Simulation summary

When SnAsTe3 (P2_1/m, #11) is calculated with HSE06 hybrid DFT, the mean density of states in a window of roughly ±0.2 eV centred on E_F is 0.371 states/eV per atom.
When RuSnPb7 (P-6, #174) is calculated with MACE-MPA-0 (machine-learned potential), the volume per atom is 28.6 Å³/atom.
When the (010) NbFeGe surface (Pnma, #62) (3.8 Å thin film) is calculated with r2SCAN meta-GGA, the mean density of states in a window of roughly ±0.2 eV centred on E_F is 0.750 states/eV per atom.
When a neutral S monovacancy (site 3 of 4) in ordered GeS0.5Se0.5 (Cm, #8) (48-atom host supercell, chemical potentials taken from the elemental phases) is calculated with HSE06 hybrid DFT (remark: doubtful: it includes the strain energy of another functional's geometry), the ΔE_f is 2.22 eV.